Simulation summary

r²SCAN+rVV10 gives one CO2 molecule in amorphous TiSi2O6 (at one cell's bottleneck, in a ring of 3 Ti, 3 Si and 6 O atoms, centred 2.28 Å from the nearest atom of the undisturbed glass, closest contact O to O 2.58 Å) (remark: a learned potential made the glass; for the intact gas, which may also react with the glass) a jump distance of 2.6 Å, a maximum net host-atom displacement Δr_max for the jump of 0.4 Å, a single-hop migration barrier from the shallower site (coarser settings) of 0.12 eV and a single-hop migration barrier from the deeper site (coarser settings) of 0.48 eV.
r2SCAN gives Al₃Sc (No. 221) (Cu3Au-type (L1_2), tensile loading in the [211] direction, zero transverse and shear stresses) a true axial stress σ_t under 15% tensile strain of 13.8 GPa.